- AuScO2 (10-10) surface (space group P63/mmc, No. 194), 8.4 Å thick layer: PBEsol surface energy 0.8 J/m2
- AuCu3Sn4 (010) surface (space group C2/m, No. 12), 4.2 Å thick layer: PET-OMat-S (machine-learned potential) surface energy 0.7 J/m2
- Fe (space group Fm-3m), (001) surface, 18.7 Å film: PET-OMat-S (machine-learned potential) surface energy 2.6 J/m2 [measured: Fe (δ, Im-3m): mean surface energy = 1.91 J/m² (at melting point, in argon, zero creep)]
- moganite (silicon(IV) oxide), (001) slab, 13.7 Å thick layer: rigid-ion Morse (force field) (remark: doubtful) surface energy 2.4 J/m2 [measured: SiO2 (amorphous): mean surface energy = 0.259 J/m² (296 K, surface enthalpy, dried precipitated silica gel, heat of solution calorimetry)]
- TaNbC2 (11-20) surface (space group P-6m2, No. 187), 7.6 Å thick layer: r2SCAN (remark: doubtful: it includes the strain energy of another functional's geometry) surface energy 2.6 J/m2
- Al2S3 (space group R-3c), (0001) surface, 10.9 Å film: optB86b-vdW (remark: doubtful: it includes the strain energy of another functional's geometry) surface energy 0.4 J/m2
- M-type lutetium orthotantalate (010) surface, 16.3 Å thick layer: SevenNet-l3i5 (machine-learned potential) surface energy 1.3 J/m2
- khatyrkite (Al2Cu), (101) slab, 9.5 Å thick layer: EAM (force field) surface energy 1.2 J/m2